Calculated properties

[scalar-relativistic CCSD(T)] two-atom system of uncharged O and Hf in free space, head-on approach along the lowest potential curve found, at the stated c.m. energy (remark: not checked against measurements): classical turning point at 300 eV = 0.671 Å, classical turning point at 1000 eV = 0.473 Å, classical turning point at 3000 eV = 0.3219 Å
[PBE0-D3(BJ)//ωB97X-D3(BJ)] the gas-phase dissociative electron attachment e⁻ + Pd(allyl)(NH2) → Pd(allyl) + NH2⁻ (remark: not checked against measurements): 0 K thermochemical limit for the reaction = 2.30 eV